Simulation summary

WMoRhRu [Pmmm] was studied in DFT (PBEsol), where its Poisson's ratio (Hill average) equals 0.293, its longitudinal speed of sound in a polycrystal equals 6.070 km/s, its transverse speed of sound in a polycrystal equals 3.283 km/s and its elastic Debye temperature equals 448.5 K.
Within AM05, La3YO [Pm-3m] is found to have a Poisson's ratio (Hill average) of 0.253, a longitudinal speed of sound in a polycrystal of 3.911 km/s, a transverse speed of sound in a polycrystal of 2.250 km/s and an elastic Debye temperature of 249.2 K.
Within vdW-DF2, Ba3PtN [Pm-3m] is found to have a Poisson's ratio (Hill average) of 0.289, a longitudinal speed of sound in a polycrystal of 3.087 km/s, a transverse speed of sound in a polycrystal of 1.681 km/s and an elastic Debye temperature of 172.6 K.
NbOsSb [#216] was studied in HSE12, where its Poisson's ratio (Hill average) equals 0.315, its longitudinal speed of sound in a polycrystal equals 5.398 km/s, its transverse speed of sound in a polycrystal equals 2.808 km/s and its elastic Debye temperature equals 348.2 K.
Ti$_{6}$ZnAl [#200] was studied in HSE06 hybrid DFT, where its Poisson's ratio (Hill average) equals 0.245, its longitudinal speed of sound in a polycrystal equals 6.616 km/s, its transverse speed of sound in a polycrystal equals 3.843 km/s and its elastic Debye temperature equals 500.2 K.
Within DFT (PBEsol), TiNbMo$_{4}$ [#216] is found to have a Poisson's ratio (Hill average) of 0.377, a longitudinal speed of sound in a polycrystal of 5.893 km/s, a transverse speed of sound in a polycrystal of 2.622 km/s and an elastic Debye temperature of 345.3 K.
Within HSE06 hybrid DFT, YTiAl4 [F-43m] is found to have a Poisson's ratio (Hill average) of 0.205, a longitudinal speed of sound in a polycrystal of 7.236 km/s, a transverse speed of sound in a polycrystal of 4.410 km/s and an elastic Debye temperature of 553.1 K.
cubic potassium hexahydridosilicate was studied in DFT-LDA, where its Poisson's ratio (Hill average) equals 0.263, its longitudinal speed of sound in a polycrystal equals 5.078 km/s, its transverse speed of sound in a polycrystal equals 2.880 km/s and its elastic Debye temperature equals 420.4 K.
Within r2SCAN meta-GGA, cubic perovskite BaNbO3 [Pm-3m] (at 10 GPa) is found to have a Poisson's ratio (Hill average) of 0.292, a longitudinal speed of sound in a polycrystal of 7.306 km/s, a transverse speed of sound in a polycrystal of 3.957 km/s and an elastic Debye temperature of 557.4 K.
MgScIrPt [F-43m] was studied in r2SCAN meta-GGA, where its Poisson's ratio (Hill average) equals 0.391.
Within DFT (PBEsol), PtPd$_{6}$Ag [#225] is found to have a Poisson's ratio (Hill average) of 0.366, a longitudinal speed of sound in a polycrystal of 4.635 km/s, a transverse speed of sound in a polycrystal of 2.130 km/s and an elastic Debye temperature of 291.1 K.
Within DFT (PBEsol), TiRuNiZn [#47] is found to have a Poisson's ratio (Hill average) of 0.327, a longitudinal speed of sound in a polycrystal of 5.898 km/s, a transverse speed of sound in a polycrystal of 2.990 km/s and an elastic Debye temperature of 426.5 K.
Within HISS, RhAgCu$_{4}$ [#216] is found to have a Poisson's ratio (Hill average) of 0.327, a longitudinal speed of sound in a polycrystal of 4.645 km/s, a transverse speed of sound in a polycrystal of 2.357 km/s and an elastic Debye temperature of 333.6 K.
Within DFT (PBEsol), W2Rh [Fd-3m] is found to have a Poisson's ratio (Hill average) of 0.358, a longitudinal speed of sound in a polycrystal of 4.776 km/s, a transverse speed of sound in a polycrystal of 2.243 km/s and an elastic Debye temperature of 299.3 K.
Cs2KRhH6 [Fm-3m, cubic] was studied in DFT (PBEsol), where its Poisson's ratio (Hill average) equals 0.268, its longitudinal speed of sound in a polycrystal equals 3.166 km/s, its transverse speed of sound in a polycrystal equals 1.783 km/s and its elastic Debye temperature equals 231.0 K.
Na$_{3}$H$_{2}$At [#139] was studied in DFT (PBEsol) (remark: doubtful: two programs disagree under PBEsol), where its Poisson's ratio (Hill average) equals 0.283.
LuAu$_{5}$ [#216] was studied in DFT (PBEsol), where its Poisson's ratio (Hill average) equals 0.382, its longitudinal speed of sound in a polycrystal equals 3.404 km/s, its transverse speed of sound in a polycrystal equals 1.487 km/s and its elastic Debye temperature equals 188.4 K.
Within DFT (PBEsol), BaEu5Ca2Mg4 [I4/mmm] is found to have a Poisson's ratio (Hill average) of 0.266, a longitudinal speed of sound in a polycrystal of 2.833 km/s, a transverse speed of sound in a polycrystal of 1.599 km/s and an elastic Debye temperature of 161.7 K.
Within DFT (PBEsol), TiTaAl$_{2}$ [#65] is found to have a Poisson's ratio (Hill average) of 0.286, a longitudinal speed of sound in a polycrystal of 5.726 km/s, a transverse speed of sound in a polycrystal of 3.134 km/s and an elastic Debye temperature of 412.5 K.
ZrPt$_{4}$Sn [#216] was studied in DFT (PBEsol), where its Poisson's ratio (Hill average) equals 0.351, its longitudinal speed of sound in a polycrystal equals 4.380 km/s, its transverse speed of sound in a polycrystal equals 2.098 km/s and its elastic Debye temperature equals 271.4 K.
Within HSEsol+SOC, Zr3TiC [Pm-3m] is found to have a Poisson's ratio (Hill average) of 0.278, a longitudinal speed of sound in a polycrystal of 6.385 km/s, a transverse speed of sound in a polycrystal of 3.543 km/s and an elastic Debye temperature of 444.5 K.
Within DFT (PBEsol), NbPtGa [#216] is found to have a Poisson's ratio (Hill average) of 0.327, a longitudinal speed of sound in a polycrystal of 5.041 km/s, a transverse speed of sound in a polycrystal of 2.557 km/s and an elastic Debye temperature of 325.9 K.
Within DFT (PBEsol), Sr2TiAlO6 [Fm-3m, cubic] is found to have a Poisson's ratio (Hill average) of 0.249, a longitudinal speed of sound in a polycrystal of 7.844 km/s, a transverse speed of sound in a polycrystal of 4.535 km/s and an elastic Debye temperature of 667.5 K.
VIrSn [#216] was studied in DFT (PBEsol), where its Poisson's ratio (Hill average) equals 0.366, its longitudinal speed of sound in a polycrystal equals 4.799 km/s, its transverse speed of sound in a polycrystal equals 2.208 km/s and its elastic Debye temperature equals 281.6 K.